Formula & Space group & Method & Average volume per atom [Å^3/atom] \\
\hline
GdTiO$_{3}$Cl & C2/m & r2SCAN & 15.3 \\
HgMnBr$_{5}$ & P$\bar{1}$ & r2SCAN+U+rVV10 & 29.1 \\